Calculated properties

[r2SCAN] orthorhombic AlNbO₄ (Pnc2, #30), -2.25% biaxial strain in the (100) plane: min. optical phonon freq. at Γ (imag. as negative) = 150.2 1/cm
[MACE-MPA-0 (machine-learned potential)] hexagonal CdIn₂O₆Sn (P6̄m2, #187): min. optical phonon freq. at Γ (imag. as negative) = -150.9 1/cm
[LDA] tetragonal ordered Mg₀.₅Zn₀.₅Se (P4̄m2, #115): min. optical phonon freq. at Γ (imag. as negative) = 70.18 1/cm, average ε∞ = 6.021, polarization-averaged long-wavelength refractive index = 2.454
[PBE] Ge₂IN, free-standing 2D crystal: min. optical phonon freq. at Γ (imag. as negative) = -42.35 1/cm
[PBE] tetragonal ordered Si₂.₅Ge₀.₅C₂ (I4̄, #82), +0.5% biaxial strain in the (001) plane: min. optical phonon freq. at Γ (imag. as negative) = 218.5 1/cm
[LDA] SnGe2S3 (P3m1): min. optical phonon freq. at Γ (imag. as negative) = 60.13 1/cm
[SevenNet-0 (machine-learned potential)] trigonal Bi₂Mg₂Yb (P3̄m1, #164), +1.2% biaxial strain in the (0001) plane: min. optical phonon freq. at Γ (imag. as negative) = 46.72 1/cm
[PET-OMat-S (machine-learned potential)] tetragonal Si₂Ta (I4/mmm, #139): min. optical phonon freq. at Γ (imag. as negative) = 258.9 1/cm
[MACE-MPA-0 (machine-learned potential)] monoclinic Ge₂NbSi₂Ti (C2, #5): min. optical phonon freq. at Γ (imag. as negative) = 132.1 1/cm
[LDA] trigonal Br₂IK₃ (P3̄m1, #164): min. optical phonon freq. at Γ (imag. as negative) = 55.09 1/cm
[BLYP] tetragonal I₃PSc₂ (P4/mmm, #123): min. optical phonon freq. at Γ (imag. as negative) = -135.1 1/cm
[PET-OMat-S (machine-learned potential)] NiHg4 (Im-3m), at 4.5 GPa: min. optical phonon freq. at Γ (imag. as negative) = 11.81 1/cm
[PBEsol] cubic CoHfSi (F4̄3m, #216): min. optical phonon freq. at Γ (imag. as negative) = 194.8 1/cm
[PBEsol] Bi₂Se₂Te, free-standing 2D crystal, +1.6% biaxial strain in its plane: min. optical phonon freq. at Γ (imag. as negative) = 41.21 1/cm
[PET-OMat-S (machine-learned potential)] S₂Ta, free-standing 2D crystal, -1% biaxial strain in its plane: min. optical phonon freq. at Γ (imag. as negative) = 230.6 1/cm
[PBEsol] Sn3S2Se (I4/mmm): min. optical phonon freq. at Γ (imag. as negative) = 15.45 1/cm
[PBEsol] tetragonal Ga₂InSb₃ (I4̄m2, #119), +2.4% biaxial strain in the (100) plane: min. optical phonon freq. at Γ (imag. as negative) = 41.72 1/cm
[SevenNet-l3i5 (machine-learned potential)] tetragonal CoFe₃NiPt (P4mm, #99): min. optical phonon freq. at Γ (imag. as negative) = 101.0 1/cm
[PBE] tetragonal HfO₆Pb₂Ti (P4mm, #99): min. optical phonon freq. at Γ (imag. as negative) = 42.50 1/cm, average ε∞ = 6.268, polarization-averaged long-wavelength refractive index = 2.503, linear birefringence (e-ray index minus o-ray index) = -0.090
[PBEsol] monoclinic Hg₂Te₃Zn (C2, #5), +2% biaxial strain in the (100) plane: min. optical phonon freq. at Γ (imag. as negative) = 23.89 1/cm
[GFN1-xTB (tight binding)] anatase TiO2 (I41/amd): min. optical phonon freq. at Γ (imag. as negative) = -77.94 1/cm
[MACE-MPA-0+D3(BJ) (machine-learned potential)] AlCu2InO4 (P-3m1), -2.4% biaxial strain in the (0001) plane: min. optical phonon freq. at Γ (imag. as negative) = 51.92 1/cm
[MACE-MPA-0 (machine-learned potential)] HfZrSn2Se8, sheet, -2.4% uniaxial strain in its plane, at right angles to a shortest lattice vector: min. optical phonon freq. at Γ (imag. as negative) = 38.88 1/cm
[rigid-ion Morse (force field)] orthorhombic Ba₃MgO₁₂Sn₄ (Pmm2, #25): min. optical phonon freq. at Γ (imag. as negative) = -129.3 1/cm